SiSI2 (C2/m); rVV10; electronic DOS in a window of about ±0.2 eV centered on the Fermi energy: 0.460 states/eV per atom
YLaSb2Te2 (P4mm); PBEsol (remark: doubtful); electronic DOS in a window of about ±0.2 eV centered on the Fermi energy: 0.163 states/eV per atom
TaMoS2Se2 (P3m1), -1.5% biaxial strain in the (0001) plane; PBE+D3(BJ); electronic DOS in a window of about ±0.2 eV centered on the Fermi energy: 0.436 states/eV per atom; strain energy: 6.917 meV/atom; average in-plane normal stress (+ tensile, − compressive): -3.748 GPa
In2AlBi3 (P3m1), on the lattice of In2AlSb3; rSCAN; electronic DOS in a window of about ±0.2 eV centered on the Fermi energy: 0.023 states/eV per atom